Computed values

Ga₅AlP₅Sb in Pmm2 / r2SCAN / ΔEf -0.45 eV atom⁻¹
Ca₃Cu₆As₃SbP₂ in P31m / MACE-MPA-0 (machine-learned potential) / ΔEf -0.44 eV atom⁻¹
Li₂HCl in R-3m / LDA (remark: doubtful: it includes the strain energy of another functional's geometry) / ΔEf -1.19 eV atom⁻¹
InBiS2 in P21/m / PET-OMAD-S (machine-learned potential) / ΔEf -0.44 eV atom⁻¹
TaMo₂N₃ in P-31m / r2SCAN / ΔEf -0.69 eV atom⁻¹
Hf₃N in P6₃22 / HSE06 (remark: doubtful: it includes the strain energy of another functional's geometry) / ΔEf -1.01 eV atom⁻¹
VSnS₄ in C2/m, freestanding sheet, 1 layer / HSE06+D3(BJ) (remark: doubtful: it includes the strain energy of another functional's geometry) / ΔEf -0.61 eV atom⁻¹
Co₂ZnSi in Fm-3m / r2SCAN / ΔEf -0.24 eV atom⁻¹
La₆RuSn₂ in P-62m / optB88-vdW (remark: doubtful: it includes the strain energy of another functional's geometry) / ΔEf -0.46 eV atom⁻¹
Sc6SbSe5 in C2/m / HSE06 (remark: doubtful: it includes the strain energy of another functional's geometry) / ΔEf -1.64 eV atom⁻¹
Nb₂Rh in I4/mcm / PBEsol / ΔEf -0.26 eV atom⁻¹
LuSc₂CuO₆ in P-1 / PBEsol / ΔEf -2.79 eV atom⁻¹
Ti₄InC₂P in P-6m2 / r2SCAN+SOC (remark: doubtful: it includes the strain energy of another functional's geometry) / ΔEf -0.99 eV atom⁻¹
SrCaY₄O₈ in F-43m / HSE06 / ΔEf -3.53 eV atom⁻¹
Zr₄Ir₄FeCoNi₂Al₄ in I-42m / PBEsol / ΔEf -0.74 eV atom⁻¹
Sc6AlN7 in R-3m / optB86b-vdW (remark: doubtful: it includes the strain energy of another functional's geometry) / ΔEf -2.03 eV atom⁻¹